Computed values

formula; space group; theory; result
hexagonal Ac2Rh2I; #187; r²SCAN+rVV10; "Bader volume averaged over Ac sites 28.7 Å^3; Bader volume averaged over Rh sites 23.9 Å^3; Bader volume averaged over I sites 47.2 Å^3"
orthorhombic CaNb2S4; #57; r²SCAN; "Bader volume averaged over Ca sites 14.1 Å^3; Bader volume averaged over Nb sites 13.5 Å^3; Bader volume averaged over S sites 24.8 Å^3"
PrNi4B; P6/mmm; r²SCAN; "Bader volume averaged over Pr sites 17.9 Å^3; Bader volume averaged over Ni sites 12.7 Å^3; Bader volume averaged over B sites 7.9 Å^3"
rhombohedral K3Bi3SnS8; #166; r²SCAN+rVV10; "Bader volume averaged over K sites 21.4 Å^3; Bader volume averaged over Bi sites 22.2 Å^3; Bader volume averaged over Sn sites 14.9 Å^3; Bader volume averaged over S sites 32.0 Å^3"
Fe2Ni9Au; P4/mmm; r²SCAN; "Bader volume averaged over Fe sites 10.1 Å^3; Bader volume averaged over Ni sites 11.0 Å^3; Bader volume averaged over Au sites 16.7 Å^3"
monoclinic Au5In2; #12; r²SCAN; "Bader volume averaged over Au sites 20.5 Å^3; Bader volume averaged over In sites 17.1 Å^3"
triclinic CsCe2US8; #2; r²SCAN+rVV10; "Bader volume averaged over Cs sites 37.5 Å^3; Bader volume averaged over Ce sites 18.9 Å^3; Bader volume averaged over U sites 18.2 Å^3; Bader volume averaged over S sites 31.0 Å^3"
tetragonal HfPdGa2; #123; r²SCAN; "Bader volume averaged over Hf sites 13.8 Å^3; Bader volume averaged over Pd sites 19.4 Å^3; Bader volume averaged over Ga sites 16.2 Å^3"
triclinic C2H8CdN4O8Re2S2; #2; r²SCAN+rVV10; Bader volume averaged over S sites 27.2 Å^3
PaP; Fm-3m; r²SCAN; "Bader volume averaged over Pa sites 20.8 Å^3; Bader volume averaged over P sites 23.5 Å^3"
tetragonal Sn3AsSe2; #139; r²SCAN+rVV10; "Bader volume averaged over Sn sites 22.9 Å^3; Bader volume averaged over As sites 27.2 Å^3; Bader volume averaged over Se sites 28.9 Å^3"
Rb2BeAsH; P21/m; r²SCAN+rVV10; "Bader volume averaged over Rb sites 29.9 Å^3; Bader volume averaged over Be sites 3.5 Å^3; Bader volume averaged over As sites 47.8 Å^3; Bader volume averaged over H sites 15.6 Å^3"
monoclinic V2RuGe; #11; r²SCAN; "Bader volume averaged over V sites 10.5 Å^3; Bader volume averaged over Ru sites 17.2 Å^3; Bader volume averaged over Ge sites 15.0 Å^3"
tetragonal CoIr; #123; r²SCAN; "Bader volume averaged over Co sites 9.5 Å^3; Bader volume averaged over Ir sites 15.8 Å^3"
orthorhombic Pd6AuGa2; #69; r²SCAN; "Bader volume averaged over Pd sites 16.0 Å^3; Bader volume averaged over Au sites 16.8 Å^3; Bader volume averaged over Ga sites 11.3 Å^3"
monoclinic HfNi3P2; #12; r²SCAN; "Bader volume averaged over Hf sites 12.9 Å^3; Bader volume averaged over Ni sites 10.6 Å^3; Bader volume averaged over P sites 14.8 Å^3"
orthorhombic Sc5Pt2Te2; #64; r²SCAN; "Bader volume averaged over Sc sites 11.9 Å^3; Bader volume averaged over Pt sites 31.9 Å^3; Bader volume averaged over Te sites 39.6 Å^3"
orthorhombic YSc5Pt6; #65; r²SCAN; "Bader volume averaged over Y sites 13.7 Å^3; Bader volume averaged over Sc sites 10.2 Å^3; Bader volume averaged over Pt sites 25.8 Å^3"
cubic YbIn3; #221; r²SCAN; "Bader volume averaged over Yb sites 17.3 Å^3; Bader volume averaged over In sites 26.8 Å^3"
monoclinic NbV2S6; #12; r²SCAN+rVV10; "Bader volume averaged over Nb sites 11.7 Å^3; Bader volume averaged over V sites 8.9 Å^3; Bader volume averaged over S sites 23.6 Å^3"
Tl3YBi2Se6; C2/m; r²SCAN+rVV10; "Bader volume averaged over Tl sites 30.5 Å^3; Bader volume averaged over Y sites 15.6 Å^3; Bader volume averaged over Bi sites 23.7 Å^3; Bader volume averaged over Se sites 32.7 Å^3"
Zr3Mn; Immm; r²SCAN; "Bader volume averaged over Zr sites 20.9 Å^3; Bader volume averaged over Mn sites 22.8 Å^3"
monoclinic Ba6IrAu; #12; r²SCAN+rVV10; "Bader volume averaged over Ba sites 50.7 Å^3; Bader volume averaged over Ir sites 45.5 Å^3; Bader volume averaged over Au sites 49.2 Å^3"
tetragonal VCuSn2; #129; r²SCAN; "Bader volume averaged over V sites 13.5 Å^3; Bader volume averaged over Cu sites 14.8 Å^3; Bader volume averaged over Sn sites 23.1 Å^3"